{"compound": "SnGeO4", "space_group": "I41md", "system": "Ge on Sn's site, in the growth that favours it most", "method": "r2SCAN with HSE06 band edges", "formation energy with Fermi level at valence band top (charge +2) [eV]": 0.45, "formation energy with Fermi level at valence band top (charge +1) [eV]": -0.45, "formation energy with Fermi level at valence band top (charge 0) [eV]": -0.07}
{"compound": "Ca5MgTe6 (calcium magnesium telluride)", "space_group": "C2/m", "system": "Ca-on-Mg antisite (Ca_Mg), in the growth environment that most promotes this defect", "method": "r2SCAN+rVV10 with HSE06 band edges", "remark": "Its formation energy is below zero at every Fermi level, so either the crystal takes up this defect in bulk, or a competing phase that would limit it isn't listed", "formation energy with Fermi level at valence band top (charge 0) [eV]": -0.20}
{"compound": "LaY3O6 (lanthanum yttrium oxide)", "space_group": "C2", "system": "native La interstitial (La_i), in the growth environment that most promotes this defect", "method": "r2SCAN with HSE06 band edges", "formation energy with Fermi level at valence band top (charge -3) [eV]": 20.55}
{"compound": "Au3NbTe4 (gold niobium telluride)", "space_group": "P-43m", "system": "Te-site I (I_Te), in the growth environment that most promotes this defect", "method": "r2SCAN+rVV10 with HSE06 band edges", "formation energy with Fermi level at valence band top (charge +1) [eV]": 1.21, "formation energy with Fermi level at valence band top (charge 0) [eV]": 2.10, "formation energy with Fermi level at valence band top (charge -1) [eV]": 3.23, "formation energy with Fermi level at valence band top (charge -3) [eV]": 6.55}